compound  symmetry  system  method  result
Pd5CdAl4  P4/mmm  -  DFT-r2SCAN  average Bader volume of Pd 21.1 Å^3; average Bader volume of Cd 16.6 Å^3; average Bader volume of Al 6.4 Å^3
Zr2Pd3Pt3  Pmmm  -  DFT-r2SCAN  elastic constant C44 115 GPa; elastic constant C55 122 GPa; elastic constant C66 109 GPa
ZrCrB2  Amm2  -  DFT-r2SCAN  shear modulus G 159 GPa; Young's modulus of elasticity 384 GPa; Poisson coefficient 0.21; crystallographic density Dx 6.31 g/cc; bulk modulus of elasticity 218 GPa; AU 0.31
SrGa2Te4  Cccm  -  r2SCAN+rVV10  B/G ratio 1.58; longitudinal sound velocity 3.13 km s⁻¹; shear sound velocity 1.83 km s⁻¹; average sound speed v_avg 2.03 km s⁻¹; characteristic Debye temperature Θ 189 K; minimum lattice thermal conductivity κ_min 0.37 W/m·K
CoV3O8  P1  -  r2SCAN+U  spacing between the uppermost valence band and the next one of like spin 1.05 eV
La8P3OTe4  R-3m  -  r2SCAN+rVV10  reflection dip wavelength λ_dip 700 nm; R_min at the reflectivity dip 13 %
Zr3InC2  P63/mmc  -  DFT-r2SCAN  4d orbital population per Zr atom (occupied states) 2.8; 5s orbital population per In atom (occupied states) 1.2; centroid of the occupied In 5s PDOS (EF = 0) -5.15 eV; 5p orbital population per In atom (occupied states) 2.2; centroid of the occupied In 5p PDOS (EF = 0) -2.14 eV; 2p orbital population per C atom (occupied states) 3.3
LaScZrIr2  I-4m2  -  DFT-r2SCAN  magnitude of CQ(Sc) 12.5 MHz; maximum scandium nuclear quadrupole resonance (NQR) frequency 2.68 MHz; main component Vzz of the EFG tensor at Zr 5.40 ×10²¹ V/m²; η of the EFG at Zr 0.00; magnitude of CQ(Zr) 23.0 MHz; maximum zirconium nuclear quadrupole resonance (NQR) frequency 6.89 MHz
Tm5Si2Sb2  Cmce  -  DFT-r2SCAN  5p orbital population per Sb atom (occupied states) 3.8; centroid of the occupied Sb 5p PDOS (EF = 0) -3.04 eV
CoMn2Fe3(PO4)6  P1  -  r2SCAN+U shifted to the HSE06 gap  computed E_onset − Eg 0.10 eV; optical absorption edge at 10 μm⁻¹ (direct transitions only) 2.59 eV; linear absorption coefficient (direct transitions, 589 nm) 0.00 per μm; photovoltaic efficiency limit of a 0.5 μm film from direct optical transitions 14.8 %
Zr2Ni9Ga  P4/mmm  -  DFT-r2SCAN  real part of the relative permittivity at 633 nm -6.7; ε2 at 633 nm 36
K8CaPo6  I-42m  -  r2SCAN+rVV10  partial DOS of Ca 3d states at EF per eV and Ca atom 0.10; partial DOS of Po 6p states at EF per eV and Po atom 0.83
RbZn4AsP2  P4/mmm  -  r2SCAN shifted to the HSE06 gap  long-wavelength index of refraction 3.04; electronic dielectric constant 9.23; refractive index at 589 nm 3.46; Δn(λ → ∞) 0.097; birefringence value (Δn) at λ = 589 nm 0.141; optical absorption edge at 1 μm⁻¹ (direct transitions only) 2.21 eV
Cu2RhSe2S  C2/m  -  DFT-r2SCAN  resistivity–mean free path product along the worst axis 105 ×10⁻¹⁶ Ω m²
Li4RhF7  F-43m  -  DFT-r2SCAN  electron DOS effective mass 3.6 m_e; conduction-band effective DOS at 300 K 1.7e+20 cm⁻³; energy separation between the two lowest conduction bands 0.41 eV; effective mass of holes 15 m_e; mdh* 35 m_e; effective density of states for holes at T = 300 K 5.1e+21 cm⁻³
Mg4PdSn3  P4/mmm  Sn-119 Moessbauer spectrometry  DFT-r2SCAN  ⟨δ⟩ relative to CaSnO3 or SnO2 2.44 mm/s
AgTi2Se4  P2/m  -  DFT-HSE06  largest magnitude of the magnetisation integrated over one Ti-centred atomic sphere 0.53 μ_B
RbMgBrCl2  P4/mmm  -  r2SCAN+rVV10  computed Eg 4.6 eV
Sc4Si2N  I4/mmm  -  DFT-r2SCAN  real part of the relative permittivity at 633 nm 5.3; ε2 at 633 nm 19
Pr4CuBr5  C2/m  -  r2SCAN+rVV10  electronic density of states at the Fermi level N(EF) 0.42 per eV per atom
Sr2MgIr3As4  P-4m2  -  DFT-r2SCAN  total DOS at the Fermi energy calculated with SOC 0.49 per eV per atom
La6In2Al  P-62m  -  DFT-r2SCAN  elastic constant C11 55.6 GPa; elastic constant C12 32.4 GPa; elastic constant C13 31.2 GPa; elastic constant C33 55.9 GPa; elastic constant C44 18.5 GPa
SrLaIn  P3m1  -  DFT-r2SCAN  ωp 0.94 eV; RMS Fermi velocity 2.64 ×10⁵ m/s; electrical resistivity times electron MFP 168 ×10⁻¹⁶ Ω m²; lowest free-carrier plasma energy 0.67 eV; ωp,max 1.05 eV; resistivity–mean free path product along the best axis 143 ×10⁻¹⁶ Ω m²
Y2Rh12Si7  P-3  -  DFT-r2SCAN  hyperbolic window width 0.00 eV; absorptive part ε2 of the interband dielectric function averaged from 800 to 2500 nm 44